First-principles data

1. Mg2LaPt (space group Cmcm): HSE06 cell volume per atom 23.5 Å³ per atom
2. Be2 Cd3 S1 Se4 (space group #160): MACE-MPA-0 (machine-learned potential) bulk modulus K 56 GPa
3. cubic CsFeO<sub>2</sub>: PBEsol (remark: not the ground state; doubtful) cell volume per atom 17.9 Å³ per atom
4. SnTaMoS6 (space group P3m1): TPSS DOS near E<sub>F</sub> (about ±0.2 eV) 0.342 states/eV per atom